Simulation summary

We ran DFT (r2SCAN) on LaYCu2Ga2 [P-3m1] and found that its abs(CQ) for Ga is 38.3 MHz and its highest Ga NQR frequency is 19.2 MHz.